Calculated properties

compound & system & theory & remark & result \\
\hline
reaction Al(C2H5)(acac)* → Al(C2H5)* + acac* on Al-terminated RuAl(100) & acac: acetylacetonate & optB88-vdW//rev-vdW-DF2 & the same calculation in rev-vdW-DF2 missed its lab check; only an estimate, as no saddle converged & activation energy (E$_a$) relative to the adsorbed reactant state 2.29 eV \\
surface reaction CH$_3$CHNCH$_3$* → CH$_3$CNCH$_3$* + H* on the Si-terminated IrSi(011) surface (axes b < a < c) & - & r2SCAN+rVV10//rev-vdW-DF2 & the same calculation in rev-vdW-DF2 missed its lab check & activation energy (E$_a$) relative to the adsorbed reactant state 0.38 eV; transition-state level on the energy profile, with the gas-phase reactant as zero -1.59 eV \\
SiH$_3$Br_ads → SiH$_3$_ads + Br_ads on silicon-terminated NbSi$_2$(10$\bar{1}$2) & - & r2SCAN+rVV10//rev-vdW-DF2 & the same calculation in rev-vdW-DF2 missed its lab check; it probably has a faster way to split & activation energy (E$_a$) relative to the adsorbed reactant state 0.09 eV; transition-state level on the energy profile, with the gas-phase reactant as zero -0.94 eV \\
elementary step Al(CH$_3$)$_2$Cl* → Al(CH$_3$)Cl* + CH$_3$* on θ-CuAl$_2$(001) with Al termination & - & optB88-vdW//rev-vdW-DF2 & the same calculation in rev-vdW-DF2 missed its lab check & activation energy (E$_a$) relative to the adsorbed reactant state 0.40 eV; transition-state level on the energy profile, with the gas-phase reactant as zero -0.99 eV \\
H$_2$O(ads) → OH(ads) + H(ads) on the Mo(321) surface & - & r2SCAN+rVV10//rev-vdW-DF2 & the same calculation in rev-vdW-DF2 missed its lab check & activation energy (E$_a$) relative to the adsorbed reactant state 0.39 eV; transition-state level on the energy profile, with the gas-phase reactant as zero -0.58 eV \\
Rh(211): cyclo[CCCH$_2$CH$_2$CCCH$_2$CH]* → cyclo[CCCH$_2$CHCCCHCH$_2$]* + H* & - & RPBE//rev-vdW-DF2 & - & activation energy (E$_a$) relative to the adsorbed reactant state 0.82 eV \\
reaction Mo((CH3)3CN)2(N(CH3)2)2* → Mo(CH3C(CH2)(CH3)N)((CH3)3CN)(N(CH3)2)2* + H* on Si-terminated tetragonal MoSi2(112) & - & RPBE//rev-vdW-DF2 & - & activation energy (E$_a$) relative to the adsorbed reactant state 1.78 eV; transition-state level on the energy profile, with the gas-phase reactant as zero 1.72 eV \\
*Mo(NH)(CO)₂ → *Mo(CO)₂ + *NH on β-Mo₂N(001) (Mo/N-terminated) & - & RPBE//rev-vdW-DF2 & - & activation energy (E$_a$) relative to the adsorbed reactant state 0.74 eV \\
Si(CH$_3$)$_2$(OH)* → Si(CH$_3$)$_2$* + OH* on W(110) & - & r2SCAN+rVV10//rev-vdW-DF2 & the same calculation in rev-vdW-DF2 missed its lab check & activation energy (E$_a$) relative to the adsorbed reactant state 0.70 eV \\
SiH$_3$F* dissociation to SiH$_2$F* + H* on Ni-terminated δ-Ni$_2$Si(100) (cell axes ordered b < a < c) & - & optB88-vdW//rev-vdW-DF2 & the same calculation in rev-vdW-DF2 missed its lab check; it probably has a faster way to split & activation energy (E$_a$) relative to the adsorbed reactant state 0.22 eV; transition-state level on the energy profile, with the gas-phase reactant as zero -1.42 eV \\
the reaction CH3CCC(CH3)O* → CH3C(O)CCCH2* + H* on Ru/Si-terminated CsCl-type RuSi(110) & - & r2SCAN+rVV10//rev-vdW-DF2 & the same calculation in rev-vdW-DF2 missed its lab check & activation energy (E$_a$) relative to the adsorbed reactant state 0.63 eV; transition-state level on the energy profile, with the gas-phase reactant as zero -2.09 eV \\
decomposition of CH$_3$CH$_2$C* into CH$_3$CHC* and H* over Ni/Si-terminated NiSi(010) (lattice constants ordered b < a < c) & - & RPBE//rev-vdW-DF2 & - & activation energy (E$_a$) relative to the adsorbed reactant state 0.75 eV \\
loss of one H atom from surface-bound Ta(CH$_3$CH(CH$_2$)CH$_3$)F$_4$ yielding Ta(CH$_3$C(CH$_2$)CH$_3$)F$_4$ and H adsorbates on aluminum-terminated Al$_3$Ta(110) & - & rev-vdW-DF2 & this method missed its lab check; the barrier may be too low, as DFT didn't follow the whole path & activation energy (E$_a$) relative to the adsorbed reactant state 0.51 eV \\
CpH(ads) → Cp(ads) + H(ads) on Ir(111) & - & r2SCAN+rVV10//rev-vdW-DF2 & the same calculation in rev-vdW-DF2 missed its lab check & activation energy (E$_a$) relative to the adsorbed reactant state 0.52 eV; transition-state level on the energy profile, with the gas-phase reactant as zero -2.35 eV \\
N transfer from adsorbed HCN to the Si/Ti-terminated C54-TiSi$_2$(131) surface (unit cell with a < b < c) to give CH* and N* & - & rev-vdW-DF2 & this method missed its lab check; the surface itself rearranges & activation energy (E$_a$) relative to the adsorbed reactant state 0.65 eV \\
reaction Rh(CH3CH(CH2)CH3)Cl2* → Rh(CH3C(CH2)CH3)Cl2* + H* on Al/Rh-terminated RhAl(110) & - & optB88-vdW//rev-vdW-DF2 & the same calculation in rev-vdW-DF2 missed its lab check; the saddle is mainly another motion than the bond's breaking; further bonds break past the saddle & activation energy (E$_a$) relative to the adsorbed reactant state 0.29 eV \\
the reaction CHCHCHCHC* → CHCCHCHC* + H* on Ni(111) & - & rev-vdW-DF2 & this method missed its lab check & activation energy (E$_a$) relative to the adsorbed reactant state 0.75 eV \\
elementary step CH$_3$I* → CH$_3$* + I* on the Si-terminated (011) surface of MnP-type RhSi (axes b < a < c) & - & r2SCAN+rVV10//rev-vdW-DF2 & the same calculation in rev-vdW-DF2 missed its lab check & activation energy (E$_a$) relative to the adsorbed reactant state 0.56 eV; transition-state level on the energy profile, with the gas-phase reactant as zero -0.17 eV \\
the reaction AlH2I* → AlHI* + H* on Al/Ni-terminated NiAl(110) & - & optB88-vdW//rev-vdW-DF2 & the same calculation in rev-vdW-DF2 missed its lab check & activation energy (E$_a$) relative to the adsorbed reactant state 0.11 eV; transition-state level on the energy profile, with the gas-phase reactant as zero -1.90 eV \\
the reaction Ti(HF)(NH)F* → Ti(NH)F* + HF* on N/Ti-terminated TiN(100) & - & rev-vdW-DF2 & this method missed its lab check; freeing the products takes more than this barrier; a reactant or product has no intact minimum & activation energy (E$_a$) relative to the adsorbed reactant state 0.20 eV \\
the reaction CH* → C* + H* on Al/Ir-terminated IrAl(110) & - & r2SCAN+rVV10//rev-vdW-DF2 & the same calculation in rev-vdW-DF2 missed its lab check; the surface itself rearranges & activation energy (E$_a$) relative to the adsorbed reactant state 1.48 eV \\
Al(C$_2$H$_5$)Br_ads → Al(C$_2$H$_5$)_ads + Br_ads on aluminum-terminated Al$_3$Ti(110) & - & RPBE//rev-vdW-DF2 & - & activation energy (E$_a$) relative to the adsorbed reactant state 0.11 eV \\
surface dissociation step CH$_3$CHCH* + * → CH$_3$CCH* + H* on Al/Sc-terminated Al$_3$Sc(111) & - & RPBE//rev-vdW-DF2 & - & activation energy (E$_a$) relative to the adsorbed reactant state 0.65 eV \\
reaction Ru(PhEt)(chd)* → Ru(chd)* + PhEt* on Ru(10-15) & PhEt: ethylbenzene, chd: 1,3-cyclohexadiene & optB88-vdW//rev-vdW-DF2 & the same calculation in rev-vdW-DF2 missed its lab check; a bond is so stretched that an adsorbate may be little more than its pieces; the barrier may be too low, as DFT didn't follow the whole path & activation energy (E$_a$) relative to the adsorbed reactant state 0.07 eV \\